DFT results

According to scalar-relativistic r²SCAN, an isolated pair of neutral Li and Mg atoms (lowest electronic state found, spin-unrestricted) has a number of excess majority-spin electrons at a distance of 0.6 Å of 1, a number of excess majority-spin electrons at a distance of 0.7 Å of 1, a number of excess majority-spin electrons at a distance of 0.8 Å of 1, a number of excess majority-spin electrons at a distance of 0.9 Å of 1, a number of excess majority-spin electrons at a distance of 1 Å of 1 and a number of excess majority-spin electrons at a distance of 1.1 Å of 1.

At the DD-PBE0 on HSE06 geometries level, a nearest-neighbor N_O–Cu_Zn pair in B4 ZnO (charge +2, spin 1, about Cs symmetry, nucleus: Zn with 3 O at 1.95 Å and 1 N at 2.13 Å, 2.13 Å from the atom with the most spin) (remark: the isotropic part lacks core polarization) shows an isotropic hyperfine coupling constant of ⁶⁷Zn of 4.75 MHz and an axial component (A∥ − A_iso)/2 of the ⁶⁷Zn hyperfine tensor of 1.19 MHz.

At the rev-vdW-DF2 level, SiF2I(ads) → SiF2(ads) + I(ads) on Si-terminated RhSi(011) (MnP type, axes b < a < c) (remark: the saddle has no imaginary mode on a rigid slab) shows a Si-I bond length in the transition state (breaking bond) of 2.81 angstrom, a net charge on the adsorbate at the saddle point (Bader partitioning) of -0.04 e and a change in forward activation energy on including zero-point energy of -0.01 eV.

At the transition-state theory with Eckart tunneling on r²SCAN-D4//ωB97X-D3(BJ) level, the gas-phase reaction RuO4 + SiF(OH)(OSiH3)2 → RuO3(OSiF(OSiH3)2)(OH) (second reactant: a molecular model of a silanol beside a fluoride; surface modeled: silica) (remark: not checked against measurements) shows a log₁₀ of the rate coefficient in cm³ molecule⁻¹ s⁻¹ at 100 °C in the high-pressure limit of -29.0, a log₁₀ of the rate coefficient in cm³ molecule⁻¹ s⁻¹ at 200 °C in the high-pressure limit of -26.2, a log₁₀ of the rate coefficient in cm³ molecule⁻¹ s⁻¹ at 300 °C in the high-pressure limit of -24.3 and a log₁₀ of the rate coefficient in cm³ molecule⁻¹ s⁻¹ at 400 °C in the high-pressure limit of -23.0.

At the r²SCAN on HSE06 geometries level, interstitial Hf in monoclinic HfO2 (P21/c) (charge +1, spin 1/2, about C1 symmetry, nucleus: Hf with 7 O at 2.11 to 2.47 Å and 2 Hf at 2.56 to 2.72 Å, part of the defect and with the most spin) (remark: hardly checked against measurements for such a metal; the orbital term is left out, and may be large; the isotropic part lacks core polarization) shows an isotropic hyperfine coupling constant of ¹⁷⁷Hf of 169 MHz and a ¹⁷⁷Hf anisotropic hyperfine parameter b (A∥ = a + 2b) of 14.7 MHz.

At the HSE06 on r²SCAN geometries level, a Ga atom (bonded to 5 O at 1.89 to 1.99 Å) in non-crystalline InGaZnO4 formed by cooling at 270 kelvin per picosecond (defect-free, melt-quenched sample 6) (remark: such values missed their lab check; a learned potential made the glass; the sign means little, as η is near 1) shows a ⁷¹Ga quadrupole coupling constant (C_Q) of -11.6 MHz.

At the BEEF-vdW on rev-vdW-DF2 geometries level, an ordered monolayer of the thiol C6H6S (R-SH → RS* + H*, R = phenyl, H* on a surface anion) on (001) face of bare monoclinic WO3 (packing density 3.69 molecules/nm², 2 per supercell) (remark: this kind of calculation missed its lab check; such changes were mostly too negative; protons moved, so the layer isn't quite the equation's product) shows a Φ_coated − Φ_uncoated (step in E_vac at zero band bending) of -1.80 eV.

According to DD-r²SCAN, the point defect V_B in cubic BAs (F-43m) (μ_tot(q = 0) = 3 μB, μ_tot(q = -1) = 2 μB) (remark: the spin is unsure; such barriers missed their lab check, and real ones can be far lower) has an electron capture barrier from Marcus theory (initial charge state 0) of 1.70 eV and a Marcus hole-capture barrier, q = -1 of 0.50 eV.